{"compound": "diamond cubic Si", "system": "point defect Re(i), charge 0, spin 1/2, about D2 symmetry, nucleus: Si with 4 Si at 2.35 to 2.36 Å, 4.5 Å from the atom with the most spin, mean of 4 alike, the lower in axial coupling's size of 2 such", "method": "HSE06", "remark": "the isotropic part lacks core polarization", "isotropic ²⁹Si hyperfine coupling a [MHz]": -11.9, "axial ²⁹Si hyperfine coupling b (A∥ = a + 2b) [MHz]": -0.48}
{"compound": "4H-SiC", "space_group": "P63mc", "system": "Mg on Si's site next to O on C's site, 4H polytype, charge +1, spin 1/2, on the hexagonal site of C and the quasi-cubic site of Si, about C1 symmetry, nucleus: Si with 4 C at 1.85 to 1.89 Å, 1.85 Å from the atom with the most spin, the lower in isotropic coupling's size of 2 such", "method": "HSE06", "remark": "the isotropic part lacks core polarization", "isotropic ²⁹Si hyperfine coupling a [MHz]": 28.8, "axial ²⁹Si hyperfine coupling b (A∥ = a + 2b) [MHz]": 0.43}